First-principles data

Calculations on Al(C2H5)I2 adsorbed on Al-terminated D023-ZrAl3(110) with rev-vdW-DF2 (remark: some starts fell apart, so it may be short-lived) yield a zero-point energy change on adsorption of 0 eV, a net Bader charge on the adsorbate of -1.04 e, a work function change on adsorption (one adsorbate per 1.47 nm²) of 0.28 eV and a highest harmonic wavenumber of the adsorbate of 2966 cm-1.

Calculations on HI on Al-terminated Ni2Al3(10-11) with rev-vdW-DF2 (remark: some starts fell apart, so it may be short-lived) yield a zero-point energy change on adsorption of 0.01 eV, a net Bader charge on the adsorbate of -0.21 e, a work function change on adsorption (one adsorbate per 1.21 nm²) of -0.09 eV and a highest harmonic wavenumber of the adsorbate of 1661 cm-1.

With rev-vdW-DF2, we obtain for N2 adsorbed on Al-terminated NiAl(100) a zero-point energy change on adsorption of 0.04 eV, a net Bader charge on the adsorbate of -2.62 e, a work function change on adsorption (one adsorbate per 1.0 nm²) of 0.13 eV and a highest harmonic wavenumber of the adsorbate of 839 cm-1.

With rev-vdW-DF2, we obtain for Cu(hfac)(vtms) adsorbed on Al/Cu-terminated η2-CuAl(001) (axes b < c < a) (hfac: hexafluoroacetylacetonate, vtms: vinyltrimethylsilane, SiC5H12) a zero-point energy change on adsorption of -0.06 eV, a net Bader charge on the adsorbate of -2.17 e, a work function change on adsorption (one adsorbate per 1.48 nm²) of 0.17 eV and a highest harmonic wavenumber of the adsorbate of 3097 cm-1.